| formula | symmetry | theory | energy of formation [eV per atom] | experiment |
|---|---|---|---|---|
| BaAu$_6$Ga | R$\bar{3}$m, rhombohedral | r2SCAN | -0.39 | - |
| RhPtGa | Pnma, orthorhombic | r2SCAN | -0.55 | - |
| RhPtSn$_4$ | P4/mmm, tetragonal | r2SCAN | -0.43 | - |
| Ta3W | Cmmm | r2SCAN | -0.03 | - |
| CaTiSb(PO$_4$)$_3$ | R3c, rhombohedral | r2SCAN | -2.56 | - |
| La2Cu2O5 | P42/m | r²SCAN+U | -2.45 | - |
| Tl$_5$LaSe$_4$ | C2/m, monoclinic | r²SCAN+rVV10 | -0.90 | - |
| NiCoSe$_4$ | P2$_1$/c, monoclinic | r2SCAN | -0.32 | - |
| half-Heusler VCoSb | - | r2SCAN | -0.18 | - |
| Au$_8$In$_3$Ga$_2$ | C2/m, monoclinic | r2SCAN | -0.15 | - |
| MgTaPd$_4$ | C2/m, monoclinic | r2SCAN | -0.47 | - |
| Ba$_2$IrGa$_7$ | P$\bar{4}$m2, tetragonal | r2SCAN | -0.46 | - |
| CrP2O6 | C2/c | r²SCAN+U | -2.34 | - |
| Na2CoMn2S6 | C2/m | r2SCAN | -0.92 | - |
| PtAu$_2$Ga$_2$Sn$_2$ | C2/m, monoclinic | r2SCAN | -0.25 | - |
| Mg$_2$Rh$_5$GeB$_2$ | P4/mbm, tetragonal | r2SCAN | -0.68 | - |
| TiRh | Cmmm, orthorhombic | r2SCAN | -0.81 | TiRh (phase not stated): formation enthalpy = -143 kJ/mol (calorimetry at 1400 K, high-temperature mixing calorimetry) |
| Y$_4$CuZn$_2$Ga | R$\bar{3}$m, rhombohedral | r2SCAN | -0.41 | - |
| CsK$_5$At$_6$ | C2/m, monoclinic | r²SCAN+rVV10 | -1.50 | - |
| RhPt$_2$B | Pmmn, orthorhombic | r2SCAN | -0.21 | - |
| Cu$_2$AuZn$_2$ | P4/mbm, tetragonal | r2SCAN | -0.08 | - |
| Am2O3 | P-3m1 | r2SCAN | -3.19 | Am2O3 (phase not stated): formation enthalpy = -1690.4 kJ/mol, or -3.504 eV/atom (298 K) |
| V$_6$RuPd | Pm$\bar{3}$, cubic | r2SCAN | -0.23 | - |
| TaV3Mo6 | P-1 | r2SCAN | -0.10 | - |